Simulation summary

Calculations on a Ga atom (with a share of the trapped electrons; neighbours O at 1.86, 1.87 and 1.88 Å; nearest metal Zn at 2.54 Å; 1.76 Å from the defect) at an O vacancy (charge 0; the missing O was bonded to 2 Ga and 1 Zn; nearest metals Zn at 1.6 Å, Ga at 1.8 Å, Ga at 1.8 Å, Zn at 3.2 Å and In at 3.4 Å) in a-InGaZnO4 (cooling rate 270 K/ps) with HSE06 on r2SCAN geometries (remark: such values missed their lab check; a learned potential made the glass) yield a ⁷¹Ga C_Q of -15.8 MHz and an electric field gradient asymmetry parameter of 0.66.